Calculated properties

compound  case  theory  average length of bonds to Nd [Å]
polar orthorhombic (Pca21) HfO2 with Nd on 6.25% of the cation sites and compensating vacancies on 1.56% of the O sites  (001) film, -2% biaxial strain, one Hf30Nd2O63 SQS  r2SCAN+rVV10  2.332